First-principles data

When the reaction Ru(dmbd)(CO)3 → Ru(CO)3* + dmbd* (Ru(dmbd)(CO)3 = tricarbonyl(2,3-dimethylbutadiene)ruthenium) at a full inhibitor layer of butanal (bound by butanal → C4H7O* + ½ H2; 5.6 per nm²), less one molecule per cell, on bare TiN(100) surface (1.78 nm² cell, gas at 10 Pa) is calculated with transition-state theory on optB88-vdW//r2SCAN+rVV10 (remark: not checked against measurements; from a constrained structure, not a true saddle; its electronic state is in doubt; the inhibitors move aside, over an unknown barrier; with estimated vibrations), the log10 of the rate constant of the reaction from the adsorbed state in s⁻¹ (250 °C) is -27.9.
We ran RPBE//r2SCAN+rVV10 on the etch step (*Ge)2(*GeCl)SiCl + HCl(g) → (*Ge)(*GeCl)SiCl2 + *GeH (HCl breaking the Si-Ge back bond) on (100)-oriented Si<sub>0.5</sub>Ge<sub>0.5</sub> with a 2×1 surface whose dimer atoms each carry one Cl (at the Si that starts bonded to Cl at 2.04, Ge at 2.38, Ge at 2.39 and Ge at 2.46 Å, whose 2.38 Å bond breaks, 1.22 nm² cell) (remark: not checked against measurements; one random arrangement of the alloy) and found that its adsorption energy before reaction (negative if bound) is 0.06 eV, its reaction energy (from the separated reactants to the product) is 1.08 eV and its reaction energy (from the separated reactants to the product, at the best site found) is 0.83 eV.
We ran ωB97M-V//ωB97X-D3(BJ) on the gas-phase reaction MoO2Br2 + SiCl(OSiH3)3 → MoO2BrCl + SiBr(OSiH3)3 (second reactant: a molecular model of a chloride; surface modeled: silica) (remark: not checked against measurements) and found that its reaction enthalpy at 298 K is 10.8 kJ/mol, its Gibbs energy of reaction at 100 °C and 1 bar is 11.9 kJ/mol, its Gibbs energy of reaction at 200 °C and 1 bar is 11.9 kJ/mol, its Gibbs energy of reaction at 300 °C and 1 bar is 11.9 kJ/mol and its Gibbs energy of reaction at 400 °C and 1 bar is 11.9 kJ/mol.
When the gas-phase dissociation SnCl3(OSiMe3) → SnCl2(OSiMe3) + Cl is calculated with PBE0-D3(BJ)//ωB97X-D3(BJ) (remark: not checked against measurements), the bond dissociation energy at 0 K is 3.56 eV.